Computed values

Task: estimate the r2SCAN result for rock-salt ZnS (Fm3̄m).
Answer: total magnetic moment per atom 0.00 μ_B/atom

Q: What does HSE06 give for Cu₂Te₃ (C2/m)?
A: The density ρ is 7.07 g/cm^3 and the formation energy with respect to competing phases is 85 meV per atom.

Task: estimate the phonons alone in PBEsol, with the spins held in order, at 300 K result for Fe₄Pt (I4/m).
Answer: phonon-limited electron mean free path at 300 K 37.9 nm and electron-phonon resistivity ρe-ph at T = 300 K 4.22 uOhm cm

Task: estimate the HSE06 result for InGeTe3 (R-3).
Answer: theoretical min. direct gap 1.10 eV

Task: estimate the r²SCAN0 result for BiAl(BO₃)₂ (C2).
Answer: total magnetic moment per atom 0.00 μ_B/atom

Task: estimate the r²SCAN+U result for NaNiIO₆ (P312).
Answer: theoretical Eg 1.97 eV

Task: estimate the r²SCANh result for Ag₂MgSiS₄ (I4̄2m) (remark: without LO-TO splitting).
Answer: top zone-centre optical mode 514 cm-1

Task: estimate the r²SCAN+rVV10 result for the (111) surface of TlPO4 (Cmcm).
Answer: E_surf 0.89 J/m²